{"compound": "ordered Cd₀.₂₅Zn₀.₇₅S₀.₇₅Te₀.₂₅", "space_group": "Cm", "method": "DFT-HSE06", "unit cell dimension a [Å]": 15.05, "lattice constant b [Å]": 4.009, "unit-cell parameter c [Å]": 6.997, "mass density [g/cm3]": 4.720, "average nearest-neighbor distance ⟨d_NN⟩ [Å]": 2.436, "lattice parameter β (conventional cell) [degrees]": 117.5}
{"compound": "Ag1 Au1 In2", "space_group": "Pm", "method": "DFT-r2SCAN", "unit cell dimension a [Å]": 3.589, "lattice constant b [Å]": 4.389, "unit-cell parameter c [Å]": 5.633, "mass density [g/cm3]": 10.55, "average nearest-neighbor distance ⟨d_NN⟩ [Å]": 2.829, "lattice parameter β (conventional cell) [degrees]": 108.5}
{"compound": "W2SiP", "space_group": "P4mm", "method": "DFT-r2SCAN", "unit cell dimension a [Å]": 3.150, "unit-cell parameter c [Å]": 5.598, "mass density [g/cm3]": 12.76, "average nearest-neighbor distance ⟨d_NN⟩ [Å]": 2.506}
{"compound": "Ag1 Cd1 Cu1 Se4 Si1", "space_group": "I4̄", "method": "DFT-HSE06", "unit cell dimension a [Å]": 5.826, "unit-cell parameter c [Å]": 11.42, "mass density [g/cm3]": 5.377, "average nearest-neighbor distance ⟨d_NN⟩ [Å]": 2.405, "shortest Cu–neighbor distance in the first coordination shell [Å]": 2.442, "maximum first-shell bond length around copper [Å]": 2.442}
{"compound": "ordered Cd₀.₄Zn₀.₆S₀.₄Te₀.₆", "space_group": "R3m", "system": "biaxially strained by +0.8% in the (0001) plane", "method": "DFT-HSE06", "unit cell dimension a [Å]": 4.299, "unit-cell parameter c [Å]": 52.23, "mass density [g/cm3]": 5.173, "average nearest-neighbor distance ⟨d_NN⟩ [Å]": 2.569, "shortest Zn–neighbor distance in the first coordination shell [Å]": 2.340, "maximum first-shell bond length around zinc [Å]": 2.649}
{"compound": "Al3 Ni1", "space_group": "C2/m", "method": "DFT-r2SCAN", "unit cell dimension a [Å]": 8.890, "lattice constant b [Å]": 2.771, "unit-cell parameter c [Å]": 4.604, "mass density [g/cm3]": 4.186, "average nearest-neighbor distance ⟨d_NN⟩ [Å]": 2.567, "lattice parameter β (conventional cell) [degrees]": 102.3, "expt.": "Al3 Ni1 (ε, Pnma): density = 3.95 g/cm³"}
{"compound": "ordered Rb₀.₅Cs₀.₅Au₂P", "space_group": "I4̄m2", "method": "DFT-r2SCAN", "unit cell dimension a [Å]": 6.105, "unit-cell parameter c [Å]": 14.14, "mass density [g/cm3]": 6.731, "average nearest-neighbor distance ⟨d_NN⟩ [Å]": 2.710, "mean interatomic distance between gold and its 2 nearest neighbouring atoms [Å]": 2.335}
{"compound": "Cd1 Li2 Se2 Si1 Te2", "space_group": "Fmm2", "method": "DFT-r2SCAN", "unit cell dimension a [Å]": 8.336, "lattice constant b [Å]": 8.656, "unit-cell parameter c [Å]": 12.02, "mass density [g/cm3]": 4.346, "average nearest-neighbor distance ⟨d_NN⟩ [Å]": 2.467, "mean interatomic distance between selenium and its 4 nearest neighbouring atoms [Å]": 2.530}